Calculated properties

Compound  Symmetry  System  Theory  Remark  Highest phonon wavenumber at q = 0 (without LO–TO splitting) [cm⁻¹]
ZnGeSi₂O₇  C2, No. 5  fixed ZnSnSi₂O₇ cell  GGA-PBEsol  without LO-TO splitting  1026